Simulation summary

triclinic As2Te3 (space group P-1, no. 2), substitutional sulfur on the arsenic site (S_As), on 1 of 14 sublattice sites / rVV10 / lattice constant a: 4.173 Å / lattice constant b: 4.251 Å / lattice constant c: 9.941 Å / mean distance from the doped site to its 6 nearest neighbours: 3.103 Å / change in volume per atom: 0.246 %
trigonal K3Nb2BiO9 (space group P-3m1, no. 164), neutral potassium vacancy (V_K) (site 2 of 2), cell size N_atoms = 30 / SCAN+rVV10 (remark: doubtful: the moment doesn't fit the electron count, so bands are partly filled on this k-mesh) / net spin moment of the cell: 0.505 μB / largest spin moment on one atom: 0.085 μB
palmierite-type Ba3Nb2O8 (space group R-3m), Si substituting for O (2-fold site), 1 in 32 / r2SCAN+D3(BJ)-ATM / substitution energy: 8.2 eV
cubic Cu3N (space group Pm-3m, no. 221), substitutional palladium on the copper site (Pd_Cu), on 1 of 24 sublattice sites / r²SCAN / lattice constant a: 3.800 Å / mean distance from the doped site to its 2 nearest neighbours: 2.025 Å / change in volume per atom: 0.843 %